Relaxed structures from a DFT study of NiSi2 (Fm-3m); fluorite-type structure, in shear on (001) along [100]

They can include metastable forms, forms that only their symmetry keeps from distorting, and reference structures, such as a clean host or a free molecule. Many lattices were held, and may come from another functional.

The crystal (NiSi2), relaxed in r2SCAN with its shear strain held at 1.4% and its other strains free:
{"group": "C2/m", "cell": {"a": 5.384, "b": 5.381, "c": 3.781, "beta": 134.58}, "sites": [["Ni", "2a", 0, 0, 0], ["Si", "4h", 0, 0.2516, 0.5]]}

The crystal (NiSi2), relaxed in r2SCAN with its shear strain held at 3.5% and its other strains free:
{"group": "C2/m", "cell": {"a": 5.386, "b": 5.368, "c": 3.748, "beta": 133.9}, "sites": [["Ni", "2a", 0, 0, 0], ["Si", "4h", 0, 0.2542, 0.5]]}

The crystal (NiSi2), relaxed in r2SCAN with its shear strain held at 7% and its other strains free:
{"group": "C2/m", "cell": {"a": 5.396, "b": 5.322, "c": 3.702, "beta": 132.68}, "sites": [["Ni", "2a", 0, 0, 0], ["Si", "4h", 0, 0.2583, 0.5]]}

The crystal (NiSi2), relaxed in r2SCAN with its shear strain held at 10.5% and its other strains free:
{"group": "C2/m", "cell": {"a": 5.403, "b": 5.291, "c": 3.655, "beta": 131.43}, "sites": [["Ni", "2a", 0, 0, 0], ["Si", "4h", 0, 0.2621, 0.5]]}

The crystal (NiSi2), relaxed in r2SCAN with its shear strain held at 14% and its other strains free:
{"group": "C2/m", "cell": {"a": 5.394, "b": 5.295, "c": 3.599, "beta": 130.14}, "sites": [["Ni", "2a", 0, 0, 0], ["Si", "4h", 0, 0.266, 0.5]]}

The crystal (NiSi2), relaxed in r2SCAN with its shear strain held at 17.5% and its other strains free:
{"group": "C2/m", "cell": {"a": 5.381, "b": 5.329, "c": 3.535, "beta": 128.89}, "sites": [["Ni", "2a", 0, 0, 0], ["Si", "4h", 0, 0.2704, 0.5]]}

The crystal (NiSi2), relaxed in r2SCAN with its shear strain held at 21% and its other strains free:
{"group": "C2/m", "cell": {"a": 5.377, "b": 5.38, "c": 3.466, "beta": 127.77}, "sites": [["Ni", "2a", 0, 0, 0], ["Si", "4h", 0, 0.2753, 0.5]]}

The crystal (NiSi2), relaxed in r2SCAN with its shear strain held at 19.25% and its other strains free:
{"group": "C2/m", "cell": {"a": 5.376, "b": 5.354, "c": 3.501, "beta": 128.3}, "sites": [["Ni", "2a", 0, 0, 0], ["Si", "4h", 0, 0.2728, 0.5]]}

The crystal (NiSi2), relaxed in r2SCAN with its shear strain held at 20.12% and its other strains free:
{"group": "C2/m", "cell": {"a": 5.374, "b": 5.368, "c": 3.483, "beta": 128.01}, "sites": [["Ni", "2a", 0, 0, 0], ["Si", "4h", 0, 0.274, 0.5]]}

The crystal (NiSi2), relaxed in r2SCAN with its shear strain held at 28% and its other strains free:
{"group": "C2/m", "cell": {"a": 5.36, "b": 5.478, "c": 3.332, "beta": 125.31}, "sites": [["Ni", "2a", 0, 0, 0], ["Si", "4h", 0, 0.2834, 0.5]]}

The crystal (NiSi2), relaxed in r2SCAN with its shear strain held at 31.5% and its other strains free:
{"group": "C2/m", "cell": {"a": 5.347, "b": 5.532, "c": 3.263, "beta": 124.02}, "sites": [["Ni", "2a", 0, 0, 0], ["Si", "4h", 0, 0.2869, 0.5]]}

The crystal (NiSi2), relaxed in r2SCAN with its shear strain held at 24.5% and its other strains free:
{"group": "C2/m", "cell": {"a": 5.367, "b": 5.427, "c": 3.4, "beta": 126.53}, "sites": [["Ni", "2a", 0, 0, 0], ["Si", "4h", 0, 0.2794, 0.5]]}

The crystal (NiSi2), relaxed in PBEsol with its shear strain held at 1.4% and its other strains free:
{"group": "C2/m", "cell": {"a": 5.393, "b": 5.391, "c": 3.787, "beta": 134.58}, "sites": [["Ni", "2a", 0, 0, 0], ["Si", "4h", 0, 0.2517, 0.5]]}

The crystal (NiSi2), relaxed in PBEsol with its shear strain held at 3.5% and its other strains free:
{"group": "C2/m", "cell": {"a": 5.396, "b": 5.376, "c": 3.754, "beta": 133.9}, "sites": [["Ni", "2a", 0, 0, 0], ["Si", "4h", 0, 0.2543, 0.5]]}

The crystal (NiSi2), relaxed in PBEsol with its shear strain held at 7% and its other strains free:
{"group": "C2/m", "cell": {"a": 5.407, "b": 5.331, "c": 3.707, "beta": 132.71}, "sites": [["Ni", "2a", 0, 0, 0], ["Si", "4h", 0, 0.2583, 0.5]]}

The crystal (NiSi2), relaxed in PBEsol with its shear strain held at 10.5% and its other strains free:
{"group": "C2/m", "cell": {"a": 5.404, "b": 5.31, "c": 3.655, "beta": 131.43}, "sites": [["Ni", "2a", 0, 0, 0], ["Si", "4h", 0, 0.2623, 0.5]]}

The crystal (NiSi2), relaxed in PBEsol with its shear strain held at 14% and its other strains free:
{"group": "C2/m", "cell": {"a": 5.395, "b": 5.316, "c": 3.597, "beta": 130.17}, "sites": [["Ni", "2a", 0, 0, 0], ["Si", "4h", 0, 0.2663, 0.5]]}

The crystal (NiSi2), relaxed in PBEsol with its shear strain held at 17.5% and its other strains free:
{"group": "C2/m", "cell": {"a": 5.373, "b": 5.354, "c": 3.529, "beta": 128.87}, "sites": [["Ni", "2a", 0, 0, 0], ["Si", "4h", 0, 0.2708, 0.5]]}

The crystal (NiSi2), relaxed in PBEsol with its shear strain held at 21% and its other strains free:
{"group": "C2/m", "cell": {"a": 5.36, "b": 5.414, "c": 3.454, "beta": 127.73}, "sites": [["Ni", "2a", 0, 0, 0], ["Si", "4h", 0, 0.2758, 0.5]]}

The crystal (NiSi2), relaxed in PBEsol with its shear strain held at 19.25% and its other strains free:
{"group": "C2/m", "cell": {"a": 5.366, "b": 5.383, "c": 3.492, "beta": 128.29}, "sites": [["Ni", "2a", 0, 0, 0], ["Si", "4h", 0, 0.2732, 0.5]]}

The crystal (NiSi2), relaxed in PBEsol with its shear strain held at 20.12% and its other strains free:
{"group": "C2/m", "cell": {"a": 5.364, "b": 5.399, "c": 3.473, "beta": 128.02}, "sites": [["Ni", "2a", 0, 0, 0], ["Si", "4h", 0, 0.2746, 0.5]]}

The crystal (NiSi2), relaxed in PBEsol with its shear strain held at 28% and its other strains free:
{"group": "C2/m", "cell": {"a": 5.333, "b": 5.527, "c": 3.308, "beta": 125.3}, "sites": [["Ni", "2a", 0, 0, 0], ["Si", "4h", 0, 0.2842, 0.5]]}

The crystal (NiSi2), relaxed in PBEsol with its shear strain held at 26.25% and its other strains free:
{"group": "C2/m", "cell": {"a": 5.34, "b": 5.494, "c": 3.347, "beta": 125.89}, "sites": [["Ni", "2a", 0, 0, 0], ["Si", "4h", 0, 0.2822, 0.5]]}

The crystal (NiSi2), relaxed in PBEsol with its shear strain held at 24.5% and its other strains free:
{"group": "C2/m", "cell": {"a": 5.347, "b": 5.463, "c": 3.384, "beta": 126.5}, "sites": [["Ni", "2a", 0, 0, 0], ["Si", "4h", 0, 0.28, 0.5]]}

The crystal (NiSi2), relaxed in RPBE with its shear strain held at 1.4% and its other strains free:
{"group": "C2/m", "cell": {"a": 5.474, "b": 5.473, "c": 3.845, "beta": 134.58}, "sites": [["Ni", "2a", 0, 0, 0], ["Si", "4h", 0, 0.2518, 0.5]]}

The crystal (NiSi2), relaxed in RPBE with its shear strain held at 3.5% and its other strains free:
{"group": "C2/m", "cell": {"a": 5.477, "b": 5.458, "c": 3.811, "beta": 133.9}, "sites": [["Ni", "2a", 0, 0, 0], ["Si", "4h", 0, 0.2544, 0.5]]}

The crystal (NiSi2), relaxed in RPBE with its shear strain held at 7% and its other strains free:
{"group": "C2/m", "cell": {"a": 5.485, "b": 5.416, "c": 3.762, "beta": 132.69}, "sites": [["Ni", "2a", 0, 0, 0], ["Si", "4h", 0, 0.2586, 0.5]]}

The crystal (NiSi2), relaxed in RPBE with its shear strain held at 10.5% and its other strains free:
{"group": "C2/m", "cell": {"a": 5.481, "b": 5.394, "c": 3.71, "beta": 131.39}, "sites": [["Ni", "2a", 0, 0, 0], ["Si", "4h", 0, 0.2628, 0.5]]}

The crystal (NiSi2), relaxed in RPBE with its shear strain held at 14% and its other strains free:
{"group": "C2/m", "cell": {"a": 5.472, "b": 5.395, "c": 3.653, "beta": 130.09}, "sites": [["Ni", "2a", 0, 0, 0], ["Si", "4h", 0, 0.2668, 0.5]]}

The crystal (NiSi2), relaxed in RPBE with its shear strain held at 17.5% and its other strains free:
{"group": "C2/m", "cell": {"a": 5.454, "b": 5.432, "c": 3.587, "beta": 128.8}, "sites": [["Ni", "2a", 0, 0, 0], ["Si", "4h", 0, 0.2715, 0.5]]}

The crystal (NiSi2), relaxed in RPBE with its shear strain held at 21% and its other strains free:
{"group": "C2/m", "cell": {"a": 5.44, "b": 5.488, "c": 3.514, "beta": 127.63}, "sites": [["Ni", "2a", 0, 0, 0], ["Si", "4h", 0, 0.2764, 0.5]]}

The crystal (NiSi2), relaxed in RPBE with its shear strain held at 19.25% and its other strains free:
{"group": "C2/m", "cell": {"a": 5.446, "b": 5.458, "c": 3.551, "beta": 128.2}, "sites": [["Ni", "2a", 0, 0, 0], ["Si", "4h", 0, 0.2739, 0.5]]}

The crystal (NiSi2), relaxed in RPBE with its shear strain held at 20.12% and its other strains free:
{"group": "C2/m", "cell": {"a": 5.443, "b": 5.474, "c": 3.532, "beta": 127.92}, "sites": [["Ni", "2a", 0, 0, 0], ["Si", "4h", 0, 0.2752, 0.5]]}

The crystal (NiSi2), relaxed in RPBE with its shear strain held at 28% and its other strains free:
{"group": "C2/m", "cell": {"a": 5.418, "b": 5.592, "c": 3.37, "beta": 125.2}, "sites": [["Ni", "2a", 0, 0, 0], ["Si", "4h", 0, 0.2848, 0.5]]}

The crystal (NiSi2), relaxed in RPBE with its shear strain held at 26.25% and its other strains free:
{"group": "C2/m", "cell": {"a": 5.421, "b": 5.561, "c": 3.408, "beta": 125.77}, "sites": [["Ni", "2a", 0, 0, 0], ["Si", "4h", 0, 0.2827, 0.5]]}

The crystal (NiSi2), relaxed in RPBE with its shear strain held at 24.5% and its other strains free:
{"group": "C2/m", "cell": {"a": 5.429, "b": 5.532, "c": 3.445, "beta": 126.38}, "sites": [["Ni", "2a", 0, 0, 0], ["Si", "4h", 0, 0.2806, 0.5]]}
